r2SCAN gives cubic BaOsO3 (Pm-3m) (nonmagnetic calculation) a density of 9.64 g/cc, an E_coh of 5.61 eV/atom and a N(EF) of 0.954 per eV per atom. r2SCAN+U gives triclinic YTiO3 (P-1) a density of 4.86 g/cc. r2SCAN+U gives hexagonal NiMoO3 (P6322) a density of 6.43 g/cc, a decomposition energy (negative if stable) of 129 meV/atom and a N(EF) of 0.04 per eV per atom. r2SCAN gives hexagonal SrAlO2F (P63/mmc) a density of 4.81 g/cc, a decomposition energy (negative if stable) of 135 meV/atom and an E_coh of 5.86 eV/atom. r2SCAN gives tetragonal Ru2WO6 (P-421m) a density of 8.26 g/cc, a decomposition energy (negative if stable) of 44 meV/atom, an E_coh of 5.76 eV/atom and a N(EF) of 0.24 per eV per atom. r2SCAN+rVV10 gives orthorhombic SnIr2O6 (Pmn21) a density of 10.05 g/cc, a decomposition energy (negative if stable) of 11 meV/atom, an E_coh of 5.27 eV/atom and a N(EF) of 0.31 per eV per atom. r2SCAN predicts that NaSbF6 (Fm-3m) has a density of 2.99 g/cc, a decomposition energy (negative if stable) of 7 meV/atom and an E_coh of 3.84 eV/atom. r2SCAN+U predicts that tetragonal spinel Cu2GeO4 has a density of 5.88 g/cc and a decomposition energy (negative if stable) of 16 meV/atom. r2SCAN gives rhombohedral BaY2TiO6 (R3) a density of 5.51 g/cc, a decomposition energy (negative if stable) of 106 meV/atom and an E_coh of 6.73 eV/atom. r2SCAN gives rhombohedral NbMn3Ru5 (R3) a density of 9.89 g/cc, an E_coh of 5.32 eV/atom and a N(EF) of 0.843 per eV per atom. r2SCAN+rVV10 gives triclinic BiGaTiS5 (P-1) a density of 4.57 g/cc, a decomposition energy (negative if stable) of 90 meV/atom and an E_coh of 4.11 eV/atom. r2SCAN gives monoclinic CoBeB (Cc) a density of 5.74 g/cc, a decomposition energy (negative if stable) of -9 meV/atom, an E_coh of 5.18 eV/atom and a N(EF) of 0.23 per eV per atom. r2SCAN+U+rVV10 gives triclinic NiCoSnO5 (P-1) a density of 6.56 g/cc and a decomposition energy (negative if stable) of 72 meV/atom. r2SCAN predicts that Mg3WO6 (R-3) (no spin) has a density of 5.40 g/cc and an E_coh of 5.76 eV/atom. r2SCAN predicts that monoclinic Sr5As2S2 (C2/m) has a density of 3.55 g/cc, a decomposition energy (negative if stable) of 127 meV/atom and an E_coh of 4.01 eV/atom. r2SCAN predicts that tetragonal LuMoGe (I4/mmm) has a density of 10.14 g/cc, a decomposition energy (negative if stable) of 62 meV/atom, an E_coh of 5.15 eV/atom and a N(EF) of 0.65 per eV per atom. r2SCAN gives Y5ScFe12Os6B12 (R-3m) a density of 9.26 g/cc, a decomposition energy (negative if stable) of 93 meV/atom, an E_coh of 5.99 eV/atom and a N(EF) of 0.42 per eV per atom. r2SCAN predicts that Co3MoN4 (P-43m) has a density of 6.29 g/cc, an E_coh of 4.97 eV/atom and a N(EF) of 0.072 per eV per atom. r2SCAN gives rhombohedral Sc2IrO5 (R-3m) a density of 5.37 g/cc, a decomposition energy (negative if stable) of 260 meV/atom, an E_coh of 6.18 eV/atom and a N(EF) of 0.23 per eV per atom. r2SCAN predicts that Cs2SrSnI6 (P21/c) has a density of 4.37 g/cc and a decomposition energy (negative if stable) of -1 meV/atom. r2SCAN predicts that monoclinic Ca2Fe2As3P (Pm) has a density of 4.75 g/cc, a decomposition energy (negative if stable) of 31 meV/atom, an E_coh of 3.96 eV/atom and a N(EF) of 0.05 per eV per atom. r2SCAN predicts that InGa2AlO6 (P21/c) has a density of 5.67 g/cc, a decomposition energy (negative if stable) of 40 meV/atom and an E_coh of 5.17 eV/atom. r2SCAN predicts that monoclinic Ti2MoCr (P21/m) has a density of 6.47 g/cc, a decomposition energy (negative if stable) of 55 meV/atom, an E_coh of 4.63 eV/atom and a N(EF) of 0.77 per eV per atom. r2SCAN+rVV10 predicts that hexagonal MgNi4S5 (P-6m2) has a density of 4.79 g/cc, a decomposition energy (negative if stable) of 16 meV/atom and an E_coh of 4.41 eV/atom.